According to r²SCAN, oxygen vacancy near the a-HfO2/a-InGa3Zn2O8 interface (depth in a-InGa3Zn2O8 = 0.7 Å, relative to interface 1) (remark: one site in one model; one charge is only metastable; a nearby site is lower; a lower state of another sort isn't counted; includes a wider rearrangement of the stack; a lower structure may be missing; the same calculation in HSE06 missed its lab check) has a thermodynamic transition level ε(+2/+1) relative to the valence band maximum of amorphous InGa3Zn2O8 of 2.78 eV.
At the HSE06 level, O interstitial near the amorphous Al2O3/amorphous InGa3Zn2O8 interface (0.9 Å into the amorphous InGa3Zn2O8 from interface 2, bonded to 1 Al + 1 In + 1 O at charge +2, bonded to 1 Ga + 1 In + 1 Zn at charge -2) (remark: one site in one model; includes a wider rearrangement of the stack; the defect moves or rebonds away from this site; not converged with the cell's size; its depth differs with its charge; this method missed its lab check) shows a thermodynamic transition level ε(0/-2) relative to the valence band maximum of amorphous InGa3Zn2O8 of 1.58 eV, an EC − Et (0/-2, a-InGa3Zn2O8) of 1.28 eV, a thermodynamic transition level ε(0/-2) relative to the valence band maximum of amorphous Al2O3 of 1.20 eV and an EC − Et (0/-2, a-Al2O3) of 4.24 eV.